Computed values

With DFT (PBEsol), we obtain for trigonal Ga$_{8}$N$_{5}$P$_{3}$ (P3m1) a polycrystalline shear modulus in the Voigt-Reuss-Hill approximation of 69.08 GPa, a Young's modulus (Voigt–Reuss–Hill average) of 175.1 GPa, an elastic stiffness constant C$_{11}$ of 215.7 GPa, an elastic stiffness constant C$_{12}$ of 75.10 GPa, an elastic stiffness constant C$_{13}$ of 71.04 GPa and an elastic stiffness constant C$_{33}$ of 267.8 GPa.